DFT results

Task: estimate the r²SCAN result for a pair made of interstitial hydrogen and hafnium-site aluminum in baddeleyite-type hafnium(IV) oxide (charge state -2, C1 symmetry).
Answer: mean H–Hf distance (defect H to 2 Hf neighbours) 2.083 Å, mean Al–O distance (defect Al to 2 O neighbours) 1.885 Å and net integrated spin magnetization 0 μ_B

Task: estimate the r²SCAN result for an O atom (bonded to 3 In; 3.08 Å from the defect) at an O vacancy holding one H (charge +1; as H on metal; the missing O was bonded to 2 In, 1 Ga and 1 Zn; nearest metals Ga at 1.9 Å, Zn at 2.5 Å, In at 2.7 Å, In at 3.1 Å and In at 3.6 Å) in amorphous In-Ga-Zn oxide (In:Ga:Zn = 3:2:1) (remark: such values missed their lab check; a learned potential made the glass).
Answer: ¹⁷O quadrupole coupling C_Q (eQV_zz/h) 5.17 MHz and asymmetry parameter of the nuclear quadrupole interaction 0.09

Task: estimate the r2SCAN+rVV10 result for hydroxylated bixbyite In2O3(111), with 3.4 bridging OH per nm², after replacing 0.6 OH per nm² by Cl (surface unit cell of 1.78 nm²).
Answer: vacuum level offset between the modified and unmodified surfaces (modified minus unmodified), referenced to the bulk-like region of the slab 0.36 eV

Task: estimate the PBEsol on r2SCAN+rVV10 geometries result for an IrAl(110)/Pca2_1-Hf0.5Zr0.5O2(001)/IrAl(110) heterostructure under short-circuit boundary conditions (8 cation planes thick, ordered alloy, CsCl-type IrAl strained to fit the film, abrupt single-domain model, polarization counted from cubic fluorite, polarized from bottom to top, with one O moved from the film's outermost layer into the electrode at the bottom interface, one per 79 Å², neutral cell) (remark: not checked against measurements; an unfinished lab check has two electrodes in the wrong order).
Answer: ΔE for O transfer (film → electrode) 2.77 eV

Task: estimate the RPBE//rev-vdW-DF2 result for the reaction Ti(cyclo[CCHCHCHCH])(N(CH3)2)3* → Ti(N(CH3)2)3* + cyclo[CCHCHCHCH]* on N/Ti-terminated TiN(100) (remark: no saddle, and the path may rise further).
Answer: ΔE_max of the proposed path vs. adsorbed reactant 1.18 eV

Q: What does transition-state theory on r2SCAN+rVV10 with PBEsol's prefactor give for a single Cu adatom on a single pseudomorphic layer of Co on Ru(0001) (remark: not checked against measurements; a lower site may have been missed; the program warned about an electronic state; the added element's arrangement is assumed)?
A: The Γ_hop per path in the easiest direction at 25 °C is 3.1e+10 s⁻¹ and the Γ_hop per path in the easiest direction at 100 °C is 7.3e+10 s⁻¹.

Q: What does DD-PBE0 on HSE06 geometries give for N on O's site next to Sn on Ga's site in InGaZnO4 (P2/m) (Ga and Zn ordered in rows, charge +1, spin 1/2, on the O site with 2 Ga and 2 Zn at a mean 2.03 Å, about C1 symmetry, nucleus: In with 6 O at 2.13 to 2.25 Å, 3.31 Å from the atom with the most spin)?
A: The indium-115 quadrupole coupling constant eQV_zz/h is 161 MHz and the Voronoi spin population of the atom is -0.002 electrons.

Task: estimate the LAK on r2SCAN geometries result for a Ga atom (bonded to 4 O and 1 H; to 5 O without the defect; 2.08 Å from the defect) at an O vacancy holding one H (charge +1; as H on metal; the missing O was bonded to 2 In and 2 Ga; nearest metals In at 2.2 Å, Ga at 2.4 Å, Ga at 2.4 Å, In at 2.8 Å and Ga at 3.4 Å) in amorphous In-Ga oxide (In:Ga = 1:1) (remark: such values missed their lab check; a learned potential made the glass).
Answer: C_Q(⁷¹Ga) 22.0 MHz

Task: estimate the transition-state theory on HSE06-D3(BJ)//r2SCAN+rVV10 with a ωB97M-V cluster correction result for the etch step (*O)2SiF2 + H2O(g) → (*O)SiF2(OH) + *OH (H2O breaking the Si-O back bond; once the site has reacted with 1 HF) on amorphous SiO2 with 1.4 free OH per nm² (at the Si that starts bonded to F at 1.58, F at 1.58, O at 1.59 and O at 1.60 Å, whose 1.60 Å bond breaks, 1.45 nm² cell) (remark: r2SCAN+rVV10 missed its lab check on barriers; one patch of a glass that a learned potential made; one site of one small amorphous model; the surface is metastable, as it has a lower form).
Answer: log10 of the rate of passage through the TS in s⁻¹ per free site from the gas-phase reactant at 1 Torr and 25 °C -10.1, log10 of the rate of passage through the TS in s⁻¹ per free site from the gas-phase reactant at 1 Torr and 250 °C -4.9, log10 of the rate of passage through the TS in s⁻¹ per free site from the gas-phase reactant at 1 Torr and 600 °C -2.0, log10 of the rate constant in s⁻¹ for reaction from the adsorbed state at 25 °C -6.1, log10 of the rate constant in s⁻¹ for reaction from the adsorbed state at 250 °C 1.4 and log10 of the rate constant in s⁻¹ for reaction from the adsorbed state at 600 °C 5.4

Task: estimate the PBE0-D3(BJ)//ωB97X-D3(BJ) result for loss of neutral SiCl3 on electron ionization of gas-phase Si(SiCl3) to leave Si⁺ and 2 free electrons (remark: not checked against measurements).
Answer: thermodynamic threshold (T = 0 K) 10.99 eV

Task: estimate the rev-vdW-DF2 result for Ta(N(CH3)2) adsorbed on Si-terminated TaSi2(10-12).
Answer: q_Bader(ads) 0.78 e, ΔΦ upon adsorption (1 adsorbate per 1.53 nm²) -0.65 eV and highest adsorbate normal-mode frequency (harmonic approximation) 3015 cm^-1

Q: What does PBEsol give for the band of the antisymmetric Si-H stretch of SiH3 bonded to Si (one mode per cell) at the reacting site after the step Si2H6(g) → SiH3* + SiH3* (at neighbouring atoms of two dimers in one row (bare Si and bare Ge)) on Si(001)-(2×1):H surface (termination intact outside the sites involved) (2.4 nm² supercell) (remark: the product may have lower forms)?
A: The average length of the stretching bonds is 1.499 Å.

Task: estimate the ωB97X-D3(BJ) result for gaseous ZrCl4(CO) (name: carbonyltetrachlorozirconium).
Answer: min. Zr-Cl distance (centre to ligand) 2.318 Å, longest center-to-ligand Zr–Cl distance 2.336 Å, distance between Zr and C 2.609 Å, minimum bond angle θ(C–Zr–Cl) 78 °, max. bond angle C-Zr-Cl 180 ° and smallest chlorine–zirconium–chlorine angle 102 °

Task: estimate the HISS result for F on O's site in amorphous In-Zn oxide (In:Zn = 1:1) (at an O site originally bonded to Zn at 1.96 Å, In at 2.02 Å, In at 2.14 Å) (remark: a learned potential made the glass; not checked against measurements; one site in one model).
Answer: charge-state transition level (+/−) under the CBM -0.73 eV

Q: What does HSE06 give for polar orthorhombic (Pca21) ZrO2 with Y on 6.25% of the cation sites and compensating vacancies on 1.56% of the O sites, with the dopants filling adjacent cation planes in turn, normal to the polar phase's c axis (stress-free, Zr30Y2O63 cell, single domain, axis 1 the long one and 3 along the polarization as counted from fluorite) (remark: not checked against measurements)?
A: The piezoelectric charge coefficient (d33) is 0.3 pm/V, the piezoelectric charge coefficient (d31) is -1.5 pm/V, the piezoelectric charge coefficient (d32) is -3.6 pm/V, the piezoelectric charge coefficient (d15) is -2.1 pm/V, the piezoelectric charge coefficient (d24) is 12.0 pm/V and the thin-film piezoelectric coefficient d33,f along c, substrate-clamped is -1.21 pm/V.

Task: estimate the RPBE//r2SCAN+rVV10 result for the reaction Hf(OtBu)4 → C16H35HfO4* + H* (by C-H scission; Hf(OtBu)4 = tetrakis(tert-butoxo)hafnium) on clean molybdenum (110) surface (1.54 nm² surface unit cell) (remark: not checked against measurements).
Answer: reaction energy to the adsorbed products, relative to the separated reactants 1.20 eV

Task: estimate the RPBE + harmonic transition-state theory on rescaled rev-vdW-DF2 geometries and vibrations result for outward diffusion of N at the Al-terminated θ-CuAl2(001) surface (1.4 N atoms/nm², from its most stable site up to 2.15 Å deep to that on the surface) (remark: not checked against measurements).
Answer: log₁₀ rate constant (s⁻¹) at 200 °C 5.6, log₁₀ rate constant (s⁻¹) at 300 °C 6.9 and log₁₀ rate constant (s⁻¹) at 400 °C 7.8

Q: What does r2SCAN+rVV10 give for the band of the umbrella of CH3 bonded to O (3 modes per cell) at the reacting site after the step N-H* + Hf(OMe)4 → N-Hf(OMe)3* + MeOH on β-Si3N4(0001) covered with NH2 (6.0 nm⁻²) and NH (6.0 nm⁻²) (1.5 nm² supercell) (remark: not checked against measurements; the product may have lower forms)?
A: The out-of-plane IR intensity per cell is 2.4 km/mol.

Task: estimate the r²SCAN result for interstitial H in non-crystalline In-Ga oxide of metal ratio In:Ga = 1:5 (mean across sites) (remark: a learned potential made the glass; not checked against measurements; in r2SCAN it would probably ionise first at some sites).
Answer: lowest barrier for a single H hop between metal atoms, charge state -1 0.81 eV

Q: What does r2SCAN+rVV10//rev-vdW-DF2 give for TaF adsorbed on Al-terminated Al3Ta(110) (remark: the same calculation in rev-vdW-DF2 missed its lab check)?
A: The energy of formation from Ta(s), HF(g) and H2(g) is -0.22 eV.

Q: What does rev-vdW-DF2 on r2SCAN+rVV10 geometries give for the reaction Si-O + NH3 → Si-NH2 + H-O of one molecule with one Si-O bond in fluorinated silica glass (SiOF) at 7 at.% F (simulated as Si36F8O68) (one reaction site chosen for its low-lying saddle point, scissile bond 1.61 Å, target Si with a first shell of 1 F and 3 O, leaving O shared by 2 Si at an angle of 135°) (remark: not checked against measurements; the glass is a bond-switching model; other bonds change too)?
A: The reactant complex energy with respect to the isolated molecule and the empty glass is -0.44 eV.

Task: estimate the r2SCAN+rVV10 result for the 180° DW on (11-20) in wurtzite-type CuBr (a-plane (armchair) inversion domain boundary, +3% basal-plane biaxial strain) (remark: not checked against measurements; small changes of the gap are unreliable).
Answer: calculated VBM–CBM gap (of a single domain, on the supercell's k-mesh) 0.87 eV, calculated VBM–CBM gap (with the walls, on the supercell's k-mesh) 0.90 eV, valence band edge relative to the single-domain value -0.06 eV and conduction band edge relative to a single domain's -0.03 eV

Task: estimate the LAK on r2SCAN geometries result for a Zn atom (bonded to 4 O; 3.39 Å from the defect) at an O vacancy holding two H (charge +2; as one H on metal and a hydroxyl; the missing O was bonded to 2 In and 2 Zn; nearest metals In at 2.0 Å, Zn at 2.1 Å, In at 2.7 Å, Zn at 3.3 Å and Zn at 3.4 Å) in a-In-Zn-O (cation ratio In:Zn = 2:1) (remark: such values missed their lab check; a learned potential made the glass).
Answer: ⁶⁷Zn quadrupolar coupling constant C_Q 32.0 MHz

Task: estimate the scalar-relativistic CCSD(T) result for an isolated pair of neutral Na and Ir atoms (lowest electronic state found, relative to the separate atoms) (remark: not checked against measurements).
Answer: energy relative to the separated atoms at R = 0.45 Å 1717.9 eV, energy relative to the separated atoms at R = 0.5 Å 1247.8 eV, energy relative to the separated atoms at R = 0.6 Å 683.7 eV, energy relative to the separated atoms at R = 0.7 Å 400.1 eV and energy relative to the separated atoms at R = 0.8 Å 246.2 eV